Cu6Zn in R-3, (10-11) surface, 8.5 Å film
functional: r²SCAN
work function Φ: 4.26 eV

TlNaCsSb in R3m, no. 160
functional: HSE
harmonic average of the effective mass of holes over crystal directions: 0.440 mₑ

Pd6TaTe in P4/mmm, no. 123, Pd-site Cu (next to 8 Pd and 4 Ta), 1-in-24 replacement
functional: r²SCAN+rVV10
density of states N(E) averaged over approximately EF ± 0.4 eV: 0.452 states/eV per atom

Hf2GeSb in P63/mmc, no. 194, neutral Sb antisite on the Ge site, supercell size: 32 atoms, reference: pure elements
functional: PET-OMat-S (machine-learned potential)
E_f: 0.75 eV